Computed values

Task: estimate the DFT (PBEsol) result for tin atom replacing ruthenium at the Σ3 [1$\bar{1}$0](112) symmetric tilt grain boundary in RuAl of CsCl type (one solute atom per 0.87 nm²) (remark: not checked against measurements).
Answer: ΔE$_{seg}$ for the lowest-energy segregation site, bulk RuAl substitutional reference (negative = attractive) -0.57 eV

Task: estimate the r2SCAN meta-GGA result for sulfur substituted for aluminum at the coincidence interface of RuAl(110) and oxygen-terminated alpha-quartz SiO$_{2}$(0001) (one solute atom per 1.26 nm², matched at 10:6 surface cells, rotated by 0°, SiO2 strained by 1.1% and -1%) (remark: not checked against measurements; an idealized interface, with no sites tried inside the SiO2; the partner has distorted; may not be fully relaxed; the host has moments that may be an artifact; the interface was relaxed in a higher electronic state; the solute relaxes over 1 Å off that site).
Answer: ΔE$_{seg}$ for the lowest-energy segregation site, bulk RuAl substitutional reference (negative = attractive) -1.48 eV